| Compound | System | Method | Remark | Result |
|---|---|---|---|---|
| dried amorphous SiO2, with strained, exposed Si and 1.4 free OH per nm² | reaction Si3H8 → SiH(SiH3)2* + H* (opening one of the surface's Si-O bonds), 1.45 nm² cell | rev-vdW-DF2//r2SCAN+rVV10 | r2SCAN+rVV10 missed its lab check on barriers; one patch of a glass that a learned potential made; the slab has a lower form | activation barrier relative to the adsorbed state 0.46 eV; transition-state energy referenced to the reactants at infinite separation -0.07 eV |
| Si₂₇C₁₈O₄₅H₅₄ model of porous organosilicate glass (SiCOH) with two methyls for every three silicon atoms | reaction Si-CH3 + HF → Si-F + CH4 of one molecule with one Si-CH3 bond, via the lowest-energy TS located among the bonds studied | r2SCAN+rVV10 | barely checked against measurements; the glass is a bond-switching model; probably about 0.2 eV too low, to judge by coupled cluster on molecules | E_act with respect to the molecule's most favorable state next to the bond 1.71 eV |
| Si(111), with one H on each top Si atom | etch step (*Si)GeH2F + HF(g) → *SiH + GeH2F2(g) (HF breaking the last Ge-Si back bond), 1.15 nm² cell | r2SCAN+rVV10 | this method missed its lab check on barriers | Ea from the adsorbed state 1.76 eV; energy of the TS referenced to the separated reactants 1.34 eV; reverse activation energy from the adsorbed products 1.68 eV |
| amorphous Al₂O₃ surface bearing 7.2 OH groups per nm² | reaction O-H* + WF6 → O-WF5* + HF, supercell area of 1.11 nm² | rev-vdW-DF2//r2SCAN+rVV10 | r2SCAN+rVV10 missed its lab check on barriers; a higher saddle may lie on the way; includes a surface proton's move; one patch of a glass that a learned potential made; other bonds change too; the slab has a lower form | activation barrier relative to the adsorbed state 0.95 eV |
| bare Cu(111) | reaction Mo(NMe2)4 → C8H23MoN4* + H* (by C-H scission; Mo(NMe2)4 = tetrakis(dimethylamido)molybdenum), 0.88 nm² cell | r2SCAN+rVV10 | this method missed its lab check on barriers; crowded by its periodic images | activation barrier relative to the adsorbed state 0.77 eV; transition-state energy referenced to the reactants at infinite separation -1.07 eV |
| a-MoO₃ surface (4.1 OH nm⁻²) representing the native oxide of molybdenum | reaction O-H* + HfCp2Me2 → O-Hf(C5H5)2Me* + CH4 (HfCp2Me2 = bis(cyclopentadienyl)dimethylhafnium), supercell area of 1.46 nm² | rev-vdW-DF2//r2SCAN+rVV10 | r2SCAN+rVV10 missed its lab check on barriers; from a constrained structure, not a true saddle; one patch of a glass that a learned potential made | activation barrier relative to the adsorbed state 0.61 eV; transition-state energy referenced to the reactants at infinite separation -0.17 eV |
| β-Si₃N₄(0001) terminated with 6.0 NH₂/nm² and 6.0 NH/nm² | etch step (*N)2(*NH)SiF + COF2(g) → (*N)2SiF2 + *NH(COF) (COF2 breaking the Si-N back bond (to *NH)), cell area 1.50 nm² | rev-vdW-DF2//r2SCAN+rVV10 | r2SCAN+rVV10 missed its lab check on barriers | Ea from the adsorbed state 2.47 eV; energy of the TS referenced to the separated reactants 2.18 eV; reverse barrier 0.49 eV; overall activation barrier (maximum energy increase from any state to a subsequent one) 2.47 eV |
| hydrogen-covered silicon (001)-2×1 surface with a single subsurface germanium atom immediately under the reacting site | reaction H* + H* → H2(g) (recombinative desorption) at the two atoms of one dimer (Si-H and Si-H), surface supercell of 2.36 nm² | HSE06-D3(BJ)//r2SCAN+rVV10 | r2SCAN+rVV10 missed its lab check on barriers | barrier height 2.64 eV; reverse activation energy from the adsorbed products 0.54 eV |
| Cl-covered Si₀.₇₅Ge₀.₂₅(001)-2×1, coherently strained to Si (−1.0% in-plane strain) | reaction GeH4(g) + Cl* → H* + GeH3Cl(g) (exchange with a surface group; the two bonds swap partners) at a surface Si atom, surface supercell of 2.36 nm² | ωB97M-V//r2SCAN+rVV10 | not checked against measurements; one random arrangement of the alloy | Ea from the adsorbed state 1.63 eV; apparent barrier referenced to separated reactants 1.49 eV; reverse activation energy from the adsorbed products 1.46 eV; ΔE‡_overall, largest rise from any state to a subsequent one, desorption step included 1.63 eV |
| amorphous HfO2 with 6.7 OH per nm² | reaction C5H9O2* + H* → tBuCOOH at a full inhibitor layer of pivalic acid (bound by tBuCOOH + OH* → C5H9O2* + H2O; 3.3 per nm²), 1.19 nm² cell | HSE06-D3(BJ)//r2SCAN+rVV10 | r2SCAN+rVV10 missed its lab check on layers' densities and losses; from a constrained structure, not a true saddle; one patch of a glass that a learned potential made | activation energy Ea 0.79 eV |
| clean tungsten (110) surface | reaction Ta(NtBu)(NMe2)3 → Ta(NMe2)3* + NtBu* (Ta(NtBu)(NMe2)3 = (tert-butylimido)tris(dimethylamido)tantalum), supercell area of 1.13 nm² | r2SCAN+rVV10 | this method missed its lab check on barriers; crowded by its periodic images | activation barrier relative to the adsorbed state 0.82 eV; transition-state energy referenced to the reactants at infinite separation -3.78 eV |
| bare Ru(0001) | reaction SiMe3Cl → SiC2H6* + CH3* + Cl* (SiMe3Cl = chlorotrimethylsilane), 1.01 nm² cell | optB88-vdW//r2SCAN+rVV10 | r2SCAN+rVV10 missed its lab check on barriers | activation barrier relative to the adsorbed state 0.70 eV; transition-state energy referenced to the reactants at infinite separation -0.06 eV |
| adsorbate-free, SrO-terminated (001) slab of tetragonal SrTiO₃ | etch step *Sr + *OH + HF(g) → *Sr-F + H2O(g) (HF turning OH into H2O, with its F going to Sr; once the site has reacted with 1 HF), cell area 1.21 nm² | rev-vdW-DF2//r2SCAN+rVV10 | not checked against measurements; a higher saddle may lie on the way; a lower path may exist; the saddle covers only a later part of the step | transition-state energy relative to the initial state of the path 0.22 eV; energy of the TS referenced to the separated reactants -1.01 eV; max_(i<j) (Ej − Ei) along the reaction path, including desorption 0.94 eV |
| clean (100)-oriented TiN surface | reaction [C2H5O]* + MoOCl4 → Cl* + [C2H5O]MoOCl3 at a full inhibitor layer of ethanol (bound by EtOH → C2H5O* + ½ H2; 6.7 per nm²), supercell area of 1.78 nm² | optB88-vdW//r2SCAN+rVV10 | not checked against measurements; from a constrained structure, not a true saddle; the adsorbed precursor is ionized, so this holds only at about one per cell | activation barrier relative to the adsorbed state 2.23 eV |
| AlN(0001) with 3/4 ML NH₂ and 1/4 ML NH₃ on the top-layer Al atoms | reaction N-H* + Ru(tmm)(CO)3 → N-Ru(CO)3(tmm·H)* (with one of the surface's NH2 pulled off it and onto the Ru in the product's settled form, so that the unit has no bond to the surface; Ru(tmm)(CO)3 = tricarbonyl(trimethylenemethane)ruthenium), supercell area of 1.00 nm² | ωB97M-V//r2SCAN+rVV10 | r2SCAN+rVV10 missed its lab check on barriers; a lower path may exist; other bonds change too; the polar slab has an unscreened field | activation barrier relative to the adsorbed state 2.79 eV; transition-state energy referenced to the reactants at infinite separation 2.24 eV |
| α-AlF₃(011̄2) at the hexacoordinated surface site | ligand transfer F* + HCl → Cl* + HF, which hands Cl to a top Al atom (originally bonded to 6 F), cell area 1.92 nm² | rev-vdW-DF2//r2SCAN+rVV10 | r2SCAN+rVV10 missed its lab check on barriers; a higher saddle may lie on the way; a lower path may exist; the barrier may be largely the molecule's release from another site; the saddle may be that of another motion | Ea from the adsorbed state 1.26 eV; energy of the TS referenced to the separated reactants 0.32 eV; reverse activation energy from the adsorbed products 1.26 eV; max_(i<j) (Ej − Ei) along the reaction path, including desorption 1.29 eV |